Simulation summary

The reaction [C4H9N]H* + Hf(NMe2)4 → [C4H9N]Hf(NMe2)3* + HNMe2 (Hf(NMe2)4 = tetrakis(dimethylamido)hafnium) at a full inhibitor layer of butylamine (bound by BuNH2 + OH* → C4H10N* + H2O; 4.2 per nm²) on amorphous HfO2 with 6.7 OH per nm² (1.19 nm² cell) was studied in r2SCAN+rVV10 (remark: one patch of a glass that a learned potential made), where its shorter active H-N distance in the transition state equals 1.29 Å, its reacting H-N distance at the transition state (longer of two) equals 1.40 Å, its shorter active Hf-N distance in the transition state equals 2.25 Å and its reacting Hf-N distance at the transition state (longer of two) equals 2.59 Å.
An ordered monolayer of the thiol C18H38S (R-SH → RS* + H*, R = octadecyl, H* on a surface anion) on adsorbate-free anatase TiO₂(101) was studied in optB88-vdW on rev-vdW-DF2 geometries (remark: not checked against measurements; a small difference, which magnifies errors; at one density or more, not every molecule is bonded to the surface; at one density or more, protons moved, so the layer isn't quite the equation's product), where its energy change per molecule added on taking the packing density from 3.45 to 5.17 per nm² (negative if energy is released) equals -2.7 eV.
A Cl atom (bonded to Al; one of 3 alike) of intact adsorbed AlCl3 on Si(100)(2×1) with 0.5 ML OH and 0.5 ML H paired on each dimer, with OH confined to one side of the row (surface concentration Γ = 0.85 nm⁻²) was studied in PBEsol ΔSCF on r2SCAN+rVV10 geometries (remark: its lab check passed, but had no case like this), where its BE(Cl 2p3/2) relative to E_vac of the surface prior to adsorption (single-line experimental calibration) equals 203.47 eV.
Within RPBE//rev-vdW-DF2, SiH2SiH2 adsorbed on Si-terminated NiSi2(111) (remark: the same calculation in rev-vdW-DF2 missed its lab check) is found to have a ΔEf [SiH₄(g)/H₂(g) reference] of -0.40 eV.
Within rev-vdW-DF2, tungsten cluster (n = 5) on a bare alpha-phase MoO₃(010) substrate (adsorbed without reacting with the surface) (remark: the same calculation in r2SCAN+rVV10 missed its lab check; may include a change of the surface itself; an atom lies within the surface; a much lower form may have been missed; rests on an intact structure that is metastable against reacting with the surface; the program warned about an electronic state) is found to have an energy of the heaped or upright form less the flat-lying form of -1.77 eV.
Within PBE0-D3(BJ)//ωB97X-D3(BJ), the gas-phase dissociative electron attachment e⁻ + Hf(NEtMe)3 → Hf(NEtMe)2⁻ + NEtMe (remark: not checked against measurements) is found to have a thermodynamic threshold energy at 0 K of 3.72 eV.
Within DFT (PBEsol), Sr and Ge co-doped wurtzite GaN (8.33% and 8.33% of cation sites, respectively) (cell and ions relaxed to zero stress, one Ga₄₀Sr₄Ge₄N₄₈ SQS cell, single ferroelectric domain) (remark: not checked against measurements) is found to have an elastic stiffness C11 of 284 GPa, an elastic stiffness C12 of 115 GPa, an elastic stiffness C13 of 93 GPa, an elastic stiffness C33 of 303 GPa and an elastic stiffness C44 of 75 GPa.
A Ga atom (bonded to 5 O; 2.42 Å from the defect) at interstitial H (charge -1; as a hydroxyl; nearest metals Ga at 2.4 Å, In at 2.6 Å, In at 2.6 Å, Ga at 2.8 Å and In at 2.9 Å) in amorphous In-Ga oxide (In:Ga = 2:1) was studied in r2SCAN meta-GGA (remark: not checked against measurements; a learned potential made the glass; metals trap two of the electrons, and in HSE06 such forms are almost never as stable as charge +1; without the cell's charged background, about 0.2 eV higher per unit of positive charge; with the core hole its sign may differ), where its initial-state Ga 1s core-level binding energy shift relative to the Ga average in the defect-free film equals 0.15 eV and its initial-state Ga 1s core-level shift (CLS) from the same atom's binding energy in the pristine structure equals 0.23 eV.